Ga2B2NAs3 (space group Cm) was studied in WC, where its density of states within about 0.2 eV of the Fermi level equals 0.089 states/eV per atom.
ordered AlAs0.2Sb0.8 (space group R3m) (at p = 6 GPa) was studied in AM05, where its volume equals 25.7 Å³/atom.
ordered In0.6Al0.4Sb0.2As0.8 (space group R3m) was studied in DFT (r2SCAN) (remark: doubtful: two programs disagree under PBEsol), where its lattice thermal conductivity along the c axis at 300 K equals 5.580 W/(m K).
Within r2SCAN+SOC, In2PBi (space group I-42d) (on the lattice of In2AsBi) (remark: doubtful: so small a gap may close between the k-points) is found to have a calculated band gap of 0.04 eV.